Calculated properties

[PBEsol] Ge3Mn2Pd2SiSr2 (C2): mean distance from Ge to its 5 nearest neighbours = 2.526 Å, mean distance from Si to its 5 nearest neighbours = 2.461 Å
[r2SCAN] Ca2Au2Ag2Si3Ge (C2): mean distance from Ge to its 5 nearest neighbours = 2.595 Å, mean distance from Si to its 5 nearest neighbours = 2.514 Å